InAl3Sb4 (P1) by HSE06 => cell volume per atom 30.7 Å3/atom
Hf2Zr2S5Se3 (Pm), neutral S-on-Se antisite (site 3 of 3), 24-atom cell, from the pure elements by rVV10 => ΔEf -0.64 eV
Al4Ga2N5As (Cm), nitrogen-site carbon (CN) (site 2 of 5), site fraction 1/10 by r2SCAN+D3(BJ) => density of states N(E) averaged over approximately EF ± 0.4 eV 0.023 states/eV per atom
CoZrSi (Cmcm) by PBEsol (remark: doubtful: it relaxed to a cell whose proportions differ from the given one's by over 8%) => density of states N(E) averaged over approximately EF ± 0.4 eV 0.606 states/eV per atom
palladium(II) selenide (R3m) by r2SCAN => a 10.72 Å, unit cell dimension c 3.477 Å
AgAu (P-3m1), neutral gold vacancy (VAu), supercell size: 36 atoms by PBEsol (remark: doubtful) => density of states N(E) averaged over approximately EF ± 0.4 eV 0.329 states/eV per atom
SnGe4S2Te3 (11-20) (R3m), 8.1 Å slab by SOGGA => conduction band minimum below the vacuum level 3.92 eV
Cu3NiCo4 (R-3m), neutral cobalt vacancy (VCo) (next to 6 Co, 4 Cu and 2 Ni), 32-atom supercell, referenced to the pure elements by r2SCAN => ΔEf 1.68 eV